Computed values

BiSnO2Cl in I4mm by r2SCAN+rVV10 => net magnetization 0.00 μ_B/atom
VCr<sub>2</sub>C<sub>2</sub> (vanadium chromium carbide) in No. 63 by r2SCAN+rVV10 => net magnetization 0.00 μ_B/atom